formula; symmetry; system; theory; remark; result
m-hafnium oxide; -; Si–Si defect pair (Si_Hf–Si_Hf), net spin 0 μB at charge 0 and 1 μB at charge -1; DD-r²SCAN; "one charge is never the lowest (negative U); from an extrapolated curve; such values missed their lab check"; Franck–Condon energy EFC in final charge state -1, from the ground-state geometry of initial charge state 0 2.92 eV
Ge(100)-(2×1), with one H on each dimer atom; -; etch step (*Ge)2(*GeH)GeCl + HCl(g) → (*Ge)(*GeH)GeCl2 + *GeH (HCl breaking the Ge-Ge back bond), 1.28 nm² cell; transition-state theory on RPBE//r²SCAN+rVV10; r2SCAN+rVV10 missed its lab check on barriers; "log10 of the forward rate per vacant site (s⁻¹) from the gas at a reactant partial pressure of 1 Torr and 25 °C -27.7; log10 of the forward rate per vacant site (s⁻¹) from the gas at a reactant partial pressure of 1 Torr and 250 °C -14.6; log10 of the forward rate per vacant site (s⁻¹) from the gas at a reactant partial pressure of 1 Torr and 600 °C -7.5"
HZO (HfZrO4); Pc, monoclinic; H–Sc defect pair (H_i–Sc_Hf), an ordered alloy, in its lowest form at each charge; DFT (r2SCAN); not checked against measurements; "relaxation volume of the defect with charge -2, electron chemical potential at the VBM 4.4 Å3; relaxation volume of the defect with charge -2, electron chemical potential at the CBM 0.2 Å3; formation energy shift per percent of tensile biaxial (001) strain, q = -2, at EF = EV -14 meV/%; slope of defect formation energy vs. tensile strain, uniaxial stress along [100], charge -2, Fermi level at the valence band edge 63 meV/%"
fluorinated α-Al2O3(0001), with 10.2 F per nm²; -; reaction Al* + 3 F* + 3 H2O(g) → Al vacancy + Al(OH)3(g) + 3 HF(g) at a top Al atom (originally bonded to 3 F and 3 O), in a rebuilt form of the surface, 1.37 nm² cell; r²SCAN+rVV10; "this method missed its lab check on which materials etch; the surface has many rebuilt forms, and lower ones may exist"; overall reaction energy, normalized per atom removed 6.25 eV
non-crystalline Ga-Zn oxide of metal composition Ga:Zn = 1:2; -; "Zn atom (neighbours O at 1.91, 1.95, 1.96 and 2.13 Å; nearest metal Zn at 2.82 Å; 4.65 Å from the defect) at an O vacancy (charge +1; the missing O was bonded to 1 Ga and 2 Zn; nearest metals Ga at 1.6 Å, Zn at 1.9 Å, Zn at 2.1 Å, Ga at 2.9 Å and Zn at 3.4 Å)"; LAK on r²SCAN geometries; "a learned potential made the glass; this form is never the stable one in HSE06"; "s-orbital spin population in the atom's PAW sphere 0.002 electrons; on-site p spin magnetisation within the PAW radius 0.002 electrons; d-orbital spin population in the atom's PAW sphere 0.001 electrons"
interfacial diffusion of Mg along the Ti-terminated Ir(111)–TiN(111) coincidence boundary; -; matched at 16:13 surface cells, rotated by 13.9°, TiN strained by 0.8% and 0.8%; DFT (PBEsol); "the same calculation in r2SCAN missed its lab check; an idealized interface; metastable, as the host can rebuild around the defect"; segregation energy referenced to the solute's lowest-energy site in bulk Ir (negative values favor segregation) -0.14 eV
amorphous SiO2 with 4.1 OH per nm²; -; etch step (*O)2Si(OH)2 + H2O(g) → (*O)Si(OH)3 + *OH (H2O breaking the Si-O back bond), at a site where one Si atom starts bonded to O at 1.60, O at 1.63, O at 1.64, O at 1.64 Å, 1.45 nm² cell; ωB97M-V//r²SCAN+rVV10 with a CCSD(T) cluster correction; "not checked against measurements; one patch of a glass that a learned potential made; one site of one small amorphous model; the surface is metastable, as it has a lower form"; ΔE from the separated reactants to the product -0.24 eV
β-ZrF4 (100) surface; -; ligand transfer F* + SiHCl(CH3)2 → H* + SiFCl(CH3)2, which hands H to a top Zr atom (originally bonded to 6 F), 1.54 nm² cell; r²SCAN+rVV10; "this method missed its lab check on barriers; a lower path may exist"; "ΔE‡ relative to the adsorbed state 0.91 eV; ETS relative to the separated reactants 0.21 eV; reverse reaction barrier with the products still adsorbed 0.35 eV; largest cumulative energy rise from any state to a later one on the reaction and desorption pathway 1.70 eV"
CH2CHCH2-precovered Ru(0001) (2.9 CH2CHCH2 per nm²) with adsorbed HI; -; 1.02 nm² cell; rev-vdW-DF2; -; "shortest interfacial I–Ru bond, adsorbate I to surface Ru 2.75 Å; internal I-H bond length of the adsorbate 1.79 Å"
amorphous In-Ga-Zn oxide (In:Ga:Zn = 2:1:3); -; "In atom (bonded to 6 O; 3.95 Å from the defect) at an O vacancy holding one H (charge +1; as H on metal; the missing O was bonded to 2 In and 2 Zn; nearest metals Zn at 2.0 Å, In at 2.1 Å, In at 2.4 Å, Zn at 2.5 Å and Zn at 3.5 Å)"; HSE06 on r²SCAN geometries; "such values missed their lab check, which had only other elements; a learned potential made the glass"; nuclear quadrupole interaction constant C_Q(¹¹⁵In) 153 MHz
Zr in place of one Pd atom 3.9 Å below the Pd(100) surface; -; -; rev-vdW-DF2; this method missed its lab check on pure metals; substitution energy of Zr for Pd relative to bulk Zr and bulk Pd -3.96 eV
zirconium diboride (ZrB2); P6/mmm, hexagonal; Hf diffusion via vacancies, on Zr's site, paired with a vacancy of Zr; DFT (r2SCAN); "this method missed its lab check; may not be converged with the cell's size"; diffusion activation energy at constant vacancy concentration 6.19 eV
the reaction Al(CH3CH(CH2)CH3)(dmap)* → Al(dmap)* + CH3CH(CH2)CH3* on Al-terminated Ni2Al3(10-11); -; dmap: 1-dimethylamino-2-propoxide; r²SCAN+rVV10//rev-vdW-DF2; this method puts whole depositions too far uphill; ΔE of reaction with adsorbates at infinite separation -0.01 eV
(0001) surface of GaN with three quarters of the topmost gallium atoms capped by OH and the remainder by H2O; -; etch step *Ga + *OH + HF(g) + H2O(g) → *Ga-F + H2O(g) + H2O(g) (HF turning OH into H2O, with H2O as the proton's relay), 1.05 nm² cell; rev-vdW-DF2//r²SCAN+rVV10; "not checked against measurements; a barrierless path may exist; a lower path may exist; other bonds change too; the polar slab has an unscreened field; the surface is metastable, as it has a lower form"; barrier height above an intermediate 0.56 eV
2H-MoTe2 (P63/mmc) with a substitutional As_Te density of 4.1×10²⁰ cm⁻³ (1.56% of the Te sublattice); -; bulk layered crystal, periodic array of neutral dopants, at the undoped r2SCAN+rVV10 lattice, no spin-orbit coupling; r²SCAN on r²SCAN+rVV10 geometries; the same calculation in HSE06 missed its lab check; computed bandgap shift upon doping, measured between the host-like band edges -0.058 eV
surface reaction SiH3Cl* → SiH3* + Cl* on silicon-terminated NiSi2(111) precovered with 7.8 CO/nm²; -; 1.15 nm² cell; harmonic transition-state theory on rev-vdW-DF2; "this method missed its lab check on clean surfaces' barriers; the surface itself rearranges; the layer rearranges into a lower form than its reference; an adsorbed state may be short-lived; the layer has a lower arrangement that the search missed; counts from the reactant's rearranged layer; the top may be too high, as its layer is in a higher form than the reactant's; the layer is metastable"; "log10 k_fwd (s⁻¹) at 200 °C -0.4; log10 k_fwd (s⁻¹) at 300 °C 1.7; log10 k_fwd (s⁻¹) at 400 °C 3.2"
InAlP2; P-4m2; Ag on Al's site; DFT (r2SCAN); the spin is unsure; "unpaired-spin count for q = -1 1; unpaired-spin count for q = -2 0.0"
second activated complex formed as H3PO4 breaks the Si–N bond of Si(OH)3–NHSi(OH)3 (a cluster mimicking silicon nitride) in aqueous medium; -; "3 further explicit waters, etchant at 1 mol/L, associative path; at this point: H transfer"; B3LYP-D4/C-PCM; -; "Si(central)–N(leaving) bond length 1.951 Å; magnitude of the imaginary vibrational frequency 692 cm⁻¹"
amorphous mixed oxide of indium, gallium and zinc in the atomic proportions 1:1:2; -; "O atom (bonded to 1 Ga and 2 Zn; 3.82 Å from the defect) at an O vacancy (charge +2; the missing O was bonded to 4 Zn; nearest metals Zn at 2.2 Å, Zn at 2.5 Å, Zn at 2.6 Å, Ga at 3.3 Å and Ga at 3.6 Å)"; LAK on r²SCAN geometries; "such values missed their lab check; a learned potential made the glass"; ¹⁷O quadrupolar coupling constant C_Q 3.24 MHz
interstitial H near the a-La2O3/a-SiO2 interface; -; 5.3 Å into the amorphous La2O3 from interface 2, bonded to 1 O at charge +1, bonded to 3 La at charge -1; DFT (r2SCAN); "one site in one model; shallow levels aren't counted"; "preferred charge state for a Fermi level at the valence band top of amorphous La2O3 1 e; defect charge state with the Fermi level at the conduction band edge of amorphous La2O3 -1 e"
hafnon (hafnium silicate); -; vacancy–B defect pair (V_O–B_Si), charge 0, spin 1/2, about Cs symmetry, nucleus: Si with 4 O at 1.62 to 1.64 Å, 2.95 Å from the atom with the most spin; hybrid DFT (HSE06); the isotropic part lacks core polarization; "²⁹Si HFC Axx (principal value of smallest magnitude) -33.2 MHz; ²⁹Si A-tensor principal component of second-largest magnitude -33.6 MHz; ²⁹Si A-tensor eigenvalue of greatest magnitude -35.9 MHz"
zinc-blende SiGe; F-43m; P on Si's site next to a vacancy of Ge, an ordered alloy, net spin 1 μB at charge 0 and 0 μB at charge -1; DD-r²SCAN; the same atoms are lower as another defect; "(0/1-) charge transition level above the VBM 0.43 eV; (0/1-) charge transition level below the CBM 0.67 eV"
a single Ta adatom at an A step (with a square microfacet) of Hf(0001); -; -; transition-state theory on r²SCAN+rVV10 with PBEsol's prefactor; "this method missed its lab check on barriers; functionals disagree on its spin; the slab's magnetism may be an artefact"; "single-path rate of adatom descent at the step via the hopping mechanism at 25 °C 2.1e-23 s⁻¹; single-path rate of adatom descent at the step via the hopping mechanism at 100 °C 2e-16 s⁻¹; single-path rate of adatom descent at the step via the hopping mechanism at 250 °C 1.9e-08 s⁻¹; single-path rate of adatom descent at the step via the hopping mechanism at 400 °C 0.00048 s⁻¹"
SiH2Cl adsorbed on Ru/Si-terminated CsCl-type RuSi(110) precovered with 3.1 PF3 per nm²; -; 0.97 nm² cell; r²SCAN+rVV10//rev-vdW-DF2; the same calculation in rev-vdW-DF2 missed its lab check on clean surfaces; "formation energy referenced to gas-phase SiH4, HCl and H2 -2.16 eV; E_ads − E_ads(clean surface), positive if weaker 0.22 eV"
Si(100)-(2×1):F with one F on each dimer atom; -; "etch step (*Si)SiF3 + Cl(g) → *Si• + SiClF3(g) (Cl• breaking the last Si-Si back bond; once the site has reacted with 2 F2), 1.18 nm² cell"; HSE06-D3(BJ)//r²SCAN+rVV10 with a ωB97M-V cluster correction; "not checked against measurements; its electronic state is in doubt"; energy to desorb the gaseous product 0.42 eV
RhAl; Pm-3m; Na migration by the vacancy mechanism, on Al's site, paired with a vacancy of Al; DFT (r2SCAN); -; "Bader charge on Na at the saddle point 0.75 e; magnetic moment of Na at the transition state 0 μB; transition-state relaxation volume 4.2 Å3; minimum Na-Rh distance at the transition state 2.63 Å; minimum Na-Al distance at the transition state 2.95 Å"
product complex of the vapor-phase ligand redistribution MoH3Cl2 + SiH4 → MoH4Cl + SiH3Cl; -; doublet; PW6B95-D3(BJ)//ωB97X-D3(BJ); not checked against measurements; 298 K enthalpy referenced to the isolated reactants -10.9 kJ/mol
bare Ir(111); -; "band of the symmetric Mo-F stretch of F bonded to Ir and Mo (mixed with the skeletal bend at Mo bonded to five F and Ir; the higher in wavenumber of 2 such; one mode per cell) at the reacting site after the step MoF6 → MoF5* + F*, 1.0 nm² cell"; r²SCAN+rVV10; the product may have lower forms; "mean internuclear distance r of the bonds taking part in the stretch 2.140 Å; Cartesian IFC between the bonded atoms in the bond direction 1.9 eV/Å²; share of the assigned vibration in the band 37 %"
Si DB (N_3 back-bonds) with added F, Si3N4 on polar GaN, near-interface; -; 5.1 Å into the amorphous Si3N4 from interface 2, the N face, (000-1), of GaN against Si3N4; hybrid DFT (HSE06); "one site in one model; the site was built around H, so may be tight; a lower structure may be missing; not checked against measurements"; "ΔE_rxn for passivation at EF = (EC + EV)/2 of GaN (molecular F2 reservoir, negative = exothermic) -5.71 eV; passivation energy E_pass (HF in, 1/2 H2 out, negative = exothermic) at midgap Fermi level of GaN -2.80 eV"
abstraction reaction Al(C2H5)3 + CF3 → Al(C2H4)(C2H5)2 + CHF3 in the gas phase; -; -; CCSD(T)//ωB97X-D3(BJ); -; ΔH_rxn at 298 K -84.6 kJ/mol
Nb2O5 glass; -; reaction Nb-O + HCl → Nb-Cl + H-O of one molecule with one Nb-O bond, at one 1.87 Å bond picked for a low product, with the attacked Nb bonded to 5 O, and the leaving O to 2 Nb at an angle of 111° to the bond; PBE0-D3(BJ) on r²SCAN+rVV10 geometries; "the same calculation in r2SCAN+rVV10 missed its lab check on reaction energies; a learned potential made the glass; other bonds change too; the search is unsure in glasses with a metal; the molecule splits at another bond first; the attacked bond doesn't fully break"; ΔrE relative to the infinitely separated molecule and glass, negative if exoergic -0.96 eV
a-InGaZnO4 (6.9 OH/nm²); -; "surface O atom (bonded to Ga and Zn, and to Sn of the adsorbate; 0.8 Å below the adsorbate-free surface's top heavy atom) beside the adsorbed product of the step O-SnBr3* + H2O → O-SnBr2(OH)* + HBr (earlier: SnBr4 binds at O-H and loses Br as HBr), coverage 0.86 per nm²"; HSE06 ΔSCF on r²SCAN+rVV10 geometries; "its lab check passed, but had no case like this; one small patch, and a learned potential made the glass; the surface is metastable, as it has a lower form; the product may have lower forms"; "O 1s BE (vs. E_vac of the adsorbate-free surface, one-point calibration to experiment) 535.33 eV; XPS chemical shift of O 1s from the substrate component 0.79 eV"